{"formula": "CaF2", "sg": "Fm-3m", "case": "interstitial Cr", "xc": "DFT-r2SCAN", "distance from the Cr atom to its nearest neighbour, F (charge +4) [Å]": 1.98, "distance from the Cr atom to its nearest neighbour, F (charge +3) [Å]": 1.94, "distance from the Cr atom to its nearest neighbour, F (charge +2) [Å]": 2.03, "distance from the Cr atom to its nearest neighbour, F (charge +1) [Å]": 2.33, "distance from the Cr atom to its nearest neighbour, F (charge -1) [Å]": 2.26, "distance from the Cr atom to its nearest neighbour, F (charge -3) [Å]": 2.29}